Computed values

| crystal | space group | case | method | remark | result |
|---|---|---|---|---|---|
| AgNiF3 | Cmcm, No. 63 | (001)-oriented surface, terminated by half a layer of AgF over F, from the bulk band edges | hybrid DFT (HSE06) | - | electron affinity (EA) 4.22 eV |
| corundum-type In2O3 | R-3c | Mg on In's site | r2SCAN with HSE06 band edges | further charges may be stable | no-phonon line energy for electron trapping by the defect in charge state 0 1.72 eV; lattice relaxation energy for electron capture by the 0 charge state 1.01 eV; mean phonon energy E_ph for capture of an electron by the 0 charge state 43 meV; lower bound on the Huang–Rhys factor S for electron capture in charge state 0 23.4; classical activation energy for non-radiative electron capture by a centre of charge 0 0.12 eV; emission peak energy for radiative electron capture in charge state 0 0.70 eV |
| half-Heusler DyPdBi | - | hydrogen interstitial defect | hybrid DFT (HSE06) | 4f levels left out | trap level E_t − E_v (0/−1) 0.00 eV; trap depth E_c − E_t (0/−1) 0.24 eV |
| Ba2NCl | R-3m, No. 166 | (10-14)-oriented surface, terminated by Ba over NCl | r2SCAN+rVV10 | - | calculated surface bandgap E_g 1.17 eV |
| BaFe2(PO4)2 | P1, No. 1 | (001)-oriented surface, terminated by Fe over O and, on the other side, terminated by Fe over 3 O | r2SCAN+U | - | mean surface energy γ 0.82 J m⁻²; azimuthally averaged mean surface stress (tensile > 0) -1.3 N/m |
| padmaite (BiPdSe) | - | (111)-oriented surface, terminated by 3 Se over 3 Bi and, on the other side, terminated by Bi over Pd | DFT (r2SCAN) | - | mean surface energy γ 0.81 J m⁻²; azimuthally averaged mean surface stress (tensile > 0) 1.1 N/m |
| BaMg2P2 | P-3m1, No. 164 | self-trapped electron polaron | r2SCAN+rVV10 | no self-trapped carrier was found | polaron binding energy 0.00 eV |
| Ba2FeNi2N2 | Cmce | (010) surface, ending in Ba over NiN | DFT (r2SCAN) | - | surface formation energy 0.50 J m⁻² |
| β-Si3N4 | - | argon hopping between interstitial positions, neutral | hybrid DFT (HSE06) | this method missed its lab check | migration energy barrier in the [0 0 1] direction 0.05 eV |
| WFe4Pt | F-43m, No. 216 | (100)-oriented surface, terminated by half a layer of Fe over W | DFT (r2SCAN) | - | work function 4.18 eV |
| 15R-ZnS | R3m, No. 160 | interstitial zinc | hybrid DFT (HSE06) | - | trap level E_t − E_v (+2/+1) 2.33 eV; trap depth E_c − E_t (+2/+1) 1.10 eV; trap level E_t − E_v (+1/0) 2.47 eV; trap depth E_c − E_t (+1/0) 0.95 eV |
| RhAl0.5Zn0.5 | Pm-3m | random alloy | DFT (r2SCAN) | - | atomic volume 13.2 Å3/atom |
| CsCl-type TiRu | - | (100)-oriented surface, terminated by Ru over Ti and, on the other side, terminated by Ti over Ru | DFT (r2SCAN) | - | mean surface energy γ 3.20 J m⁻²; azimuthally averaged mean surface stress (tensile > 0) 2.0 N/m |
| K2(OH)Br | P21/m, No. 11 | bromine monovacancy, growth conditions giving the lowest defect formation energy | r2SCAN with HSE06 band edges | - | E_form (E_F at midgap) -1.01 eV |
| BaV8O21 | P-1, No. 2 | nickel incorporated on the vanadium sublattice, Wyckoff position 2i (0.46, 0.18, 0.08), at the chemical potential limit that most favours the defect | r2SCAN with HSE06 band edges | further charges may be stable | E_form (E_F at midgap) 3.25 eV |
| Ca2NbN3 | C2/c, No. 15 | neutral calcium monovacancy, Ca-rich limit | DFT (r2SCAN) | - | defect formation enthalpy ΔH_f 5.40 eV |
| Bi2Ge3O9 | P63/m, No. 176 | tin incorporated on the bismuth sublattice, growth conditions giving the lowest defect formation energy | r2SCAN with HSE06 band edges | - | E_form (E_F at midgap) 1.72 eV |
| NiFeO(PO4) | Pnma | (001) surface, ending in 2 O over Fe | r2SCAN+U | - | direction-averaged surface stress (tensile positive) 2.3 N/m |
| GaN | - | complex of carbon incorporated on the gallium sublattice and silicon incorporated on the gallium sublattice | hybrid DFT (HSE06) | - | net magnetic moment of the defect with charge +2 0 μ_B; net magnetic moment of the defect with charge +1 1 μ_B |
| SrAg2SiSe4 | I222, No. 23 | (011)-oriented surface, terminated by half a layer of Sr over Se, from the bulk band edges | r2SCAN+rVV10 | - | ionization potential 3.17 eV |
| calciborite (CaB2O4) | Pccn, No. 56 | (100)-oriented surface, terminated by CaO (out of CaO3) over B, 2 O (out of CaO3), B2O2 and CaO3, from the bulk band edges | hybrid DFT (HSE06) | The electron affinity lies outside the usual range, so it may be wrong | electron affinity (EA) -3.63 eV |
| InAsS3 | Pnma, No. 62 | (103)-oriented surface, terminated by S over As, S, 2 S, InS2 and As, from the bulk band edges | r2SCAN+rVV10 | - | ionization potential 6.00 eV |
| LuBiO3 | Pnma, No. 62 | nitrogen incorporated on the oxygen sublattice, Wyckoff position 8d at (0.18, 0.56, 0.67) | r2SCAN with HSE06 band edges | further charges may be stable | number of unpaired electrons per defect of charge +3 0.00; number of unpaired electrons per defect of charge +1 0.00; number of unpaired electrons per defect of charge 0 1; number of unpaired electrons per defect of charge -1 0.00 |
| Sr3Ga3SbSi2O14 | P321 | Ga vacancy, in the growth that favours it most | r2SCAN with HSE06 band edges | - | defect formation energy of the +3 charge state for E_F at the valence band edge 1.55 eV; defect formation energy of the +2 charge state for E_F at the valence band edge 2.36 eV; defect formation energy of the +1 charge state for E_F at the valence band edge 3.85 eV; defect formation energy of the 0 charge state for E_F at the valence band edge 6.46 eV; defect formation energy of the -1 charge state for E_F at the valence band edge 8.56 eV; defect formation energy of the -2 charge state for E_F at the valence band edge 10.36 eV |